## 1T-HfS2 (space group P-3m1), interstitial O
r2SCAN+rVV10 with HSE06 band edges results
remark: a further charge may be stable; a lower state may be missing
maximum stable charge state, q$_{max}$: 0.00 e
lowest stable charge state: -2 e

## CH3C(NH)NH2 adsorbed on Co(0001)
rev-vdW-DF2 results
vibrational zero-point energy change accompanying adsorption: 0.04 eV
net QTAIM charge on the adsorbate: -0.34 e
ΔΦ$_{ads}$ at an area of 0.85 nm² per adsorbate: -1.45 eV
top harmonic vibrational frequency of the adsorbed species: 3405 cm⁻¹